NEVPT2 predicts that CuMg2GaS4 (I-42m) has an E(⁴T_1(F)) of Co²⁺ of 0.859 eV and a ⁴T1(P) crystal-field transition energy of divalent cobalt of 2.37 eV.
r2SCAN+rVV10 predicts that an orthorhombic ordered ZnTe₀.₈Se₀.₂(100) slab (Imm2) has a surface energy per unit area of 0.5 J m⁻².
r2SCAN predicts that dilute-limit Os incorporation in monoclinic ZrHf₅N₅ (C2/m) has an Os solution energy E_sol of 2.85 eV, an enthalpy of solution of Os at saturation of 4.03 eV and a change in crystal volume on incorporating a single osmium impurity of -5.6 Å3.
r2SCAN+rVV10 predicts that trigonal Hf₆N (P3̄1m) has an elongation of the equilibrium crystal shape of 1.11, a Wulff shape flatness of 1, a Wulff area fraction of the main facet family of 29 %, an average surface energy γ_avg of the Wulff particle of 2.31 J m⁻², an energy of formation for a particle 5 nanometres in size of -0.270 eV/atom and a Wadell sphericity of the Wulff polyhedron of 0.96.
a search for surface states (r2SCAN) gives pyrochlore Ti₂Y₂O₇ (Fd3̄m) (face: (1 1 0), atoms: as cut) a theoretical surface band gap of 0.00 eV.
r2SCAN gives the (10-10) surface of Au6Hg5 (P63/mcm) a vacuum work function of 4.6 eV.
r2SCAN gives La4AsTe7 (P-4m2) a volume per atom of 31 Å³/atom.
r2SCAN predicts that CaY2Se4 (P2/m) has a volume per atom of 28 Å³/atom.
a learned potential, on slabs that it relaxed and DFT didn't gives Na6Fe(SO4)4 (P21/c) an average surface energy of the equilibrium crystal shape from slabs relaxed with a machine-learned potential rather than DFT of 0.48 J m⁻², an area fraction of the dominant facet family in the Wulff shape (MLIP-relaxed slabs, no DFT relaxation) of 49 %, an equilibrium crystal shape (ECS) flatness (slabs relaxed by ML potential, not DFT) of 1.24, an equilibrium morphology elongation (slabs optimised with an ML potential, not with DFT) of 1.11 and a sphericity of the equilibrium crystal shape from slabs relaxed with a machine-learning potential rather than DFT of 0.913.
r2SCAN predicts that a monoclinic ordered Ta₂.₅Nb₀.₅C₂(100) slab (C2/m) has a surface energy per unit area of 2.5 J m⁻².
PBEsol gives HfPtZn (Pnma) a rigidity modulus of 29 GPa and an elastic modulus of 81 GPa.
r2SCAN predicts that orthorhombic GeAsSe (Pnna) has a r2SCAN high-frequency relative permittivity of 8.71.
r2SCAN predicts that tetragonal Cu₄YSi₃ (P4/mmm) has a rigidity modulus of 65 GPa and an elastic modulus of 166 GPa.
r2SCAN gives a cubic TaKO₃(211) slab (Pm3̄m) a surface energy per unit area of 1.1 J m⁻².
the study of doping limits (r2SCAN, against HSE06's band edges) gives triclinic ZrCa₄N₄ (P1̄) an n-type dopability limit below the conduction-band minimum (CBM) of -0.39 eV, a p-type doping limit above the VBM of 0.78 eV and a lower of the n-type and p-type doping limits of -0.39 eV.
r2SCAN+rVV10 predicts that Mg2Pt5Si3 (Cmc21) has a rigidity modulus of 46 GPa and an elastic modulus of 127 GPa.
r2SCAN gives the Oᵢ defect in orthorhombic Pt₃MoSi₄ (Pnma) a binding energy (BE) of one additional O atom of 0.78 eV, a ΔV on adding one O atom of 11.0 Å3 and a change in total magnetization of the cell upon insertion of one O atom of 0.00 μB.
r2SCAN+rVV10 predicts that a tetragonal SnCdLi₂Te₄(101) slab (I4̄) (remark: may be polar) has a surface energy per unit area of 0.4 J m⁻².
PBEsol predicts that LiBa4CaSi8B4O28 (Fmm2) has a volume per atom of 13 Å³/atom.
r2SCAN+rVV10 predicts that a trigonal PdNb₂Te₆(101̄3) slab (P3̄1m) (remark: perhaps lowered by a distortion) has a surface energy per unit area of 0.2 J m⁻².
r2SCAN predicts that the Gaᵢ defect in monoclinic Ni₈La₁₅O₃₂ (Cm) has a ΔV on adding one Ga atom of 21.4 Å3 and a change in total magnetization of the cell upon insertion of one Ga atom of 3 μB.
PBEsol gives a hexagonal Al₃Zr₅N(213̄0) slab (P6₃/mcm) a vacuum work function of 4.4 eV.
r2SCAN predicts that L11 NiCu (R-3m) has a ρ_calc of 9.35 g/cc, an energy relative to competing phases of 39 meV/atom, a cohesive energy of 4.22 eV/atom and a N(EF) of 0.57 per eV per atom.
r2SCAN predicts that the (104) surface of Ni6O7 (P-1) has an IP of 5.1 eV.
vdW-DF3-opt2 predicts that trigonal Sn₃TeSe₂ (P3̄m1) has a volume per atom of 29 Å³/atom.
r2SCAN+U gives a triclinic Cr₈InY₇Te₈O₄₈(0001) slab (P1̄) an IP of 6.2 eV.
HSE06 gives trigonal Ba₂₄Te₁₅SO₇₂ (P3m1) a theoretical band-gap energy (incl. SOC) of 3.91 eV.
r2SCAN gives the (001) surface of Mn3Ru (Cmcm) a vacuum work function of 4.5 eV.
r2SCAN gives a cubic BiPtSb(100) slab (P2₁3) a DFT-r2SCAN adsorption energy of atomic hydrogen of -0.05 eV, a DFT-r2SCAN adsorption energy of atomic sulfur of 0.07 eV and a r²SCAN adsorption energy difference ΔE_H* − ΔE_S* of -0.12 eV.
r2SCAN predicts that a dilute Zr solute in Fe2Co5 (C2/m) has a Zr solution energy E_sol of 0.58 eV, an enthalpy of solution of Zr at saturation of 1.52 eV and a change in crystal volume on incorporating a single zirconium impurity of 10.4 Å3.
r2SCAN gives B2 YZn (Pm-3m) a ρ_calc of 5.65 g/cc, a cohesive energy of 3.18 eV/atom and a N(EF) of 0.95 per eV per atom.
r2SCAN+U with independent particles and HSE06's gap, where absorption reaches 1 per μm predicts that orthorhombic VY₃O₆ (Cmc2₁) (gap: HSE06, wavelength: 589, thickness: 500) has a photon energy at which the absorption coefficient reaches 1 μm⁻¹ of 3.13 eV.